DFT results

Compound	Case	Theory	Remark	Result
Ga dangling bond back-bonded to three N atoms near the SiO$_2$/GaN(1$\bar{1}$00) interface	0.7 Å into the GaN from interface 2, total charge 0, reaction: Ga• + H2 → Ga-H + H	RPBE	one path at one site in one model; a doubtful saddle; no saddle lies above both ends; not checked against measurements	forward barrier 1.47 eV
atomic Ir adsorbed on Ir(111) precovered with 5.8 CO per nm²	1.03 nm² cell	rev-vdW-DF2	-	shortest bond from adsorbate Ir to surface Ir 2.48 Å